With PBE, we obtain for Ag2TaNbO6 (R3) a hole mass (harmonic mean over directions) of 1.846 m_e, a shear modulus (Hill average) of 35.55 GPa, a Young's modulus (Hill average) of 98.20 GPa, an elastic constant C11 of 201.2 GPa and an elastic constant C12 of 112.6 GPa.
Calculations on PbSnO2 (P4mm) (uniaxially strained by +2% along [001]) with PBE+D3 yield a hole mass (harmonic mean over directions) of 1.958 m_e, an energy relative to the unstrained cell of 0.528 meV/atom and a uniaxial stress, positive in tension of 0.409 GPa.
Calculations on GeSiS4 (I-4) (+1% isotropic strain within the (001) plane) with PBEsol (remark: doubtful) yield a hole mass (harmonic mean over directions) of 1.113 m_e.
Calculations on Zr2Br5Cl3 (P1) with GLLB-SC (remark: doubtful) yield a hole mass (harmonic mean over directions) of 1.743 m_e.
With PBEsol, we obtain for Hf3ZrO8 (P-43m) a hole mass (harmonic mean over directions) of 1.730 m_e.
With LDA, we obtain for CdSn3O4 (P4mm) (remark: doubtful) a hole mass (harmonic mean over directions) of 0.903 m_e.
In the lab, AlN (P63mc) shows a shear modulus of 128 GPa (isotropic average), a Young's modulus of 300 GPa (technical ceramic, density 3.0 g/cm3), a C11 of 411 GPa (wurtzite, single crystal, Brillouin scattering) and a C12 of 140 GPa (hexagonal, single crystal, extracted by fitting measured SAW data, surface acoustic wave velocities). With rev-vdW-DF2, we obtain for AlN (aluminium nitride) a hole mass (harmonic mean over directions) of 0.697 m_e, a shear modulus (Hill average) of 122.6 GPa, a Young's modulus (Hill average) of 304.9 GPa, an elastic constant C11 of 381.5 GPa and an elastic constant C12 of 131.9 GPa.
With PBEsol, we obtain for ZnSiO3 (Cm) (remark: doubtful) a hole mass (harmonic mean over directions) of 1.446 m_e.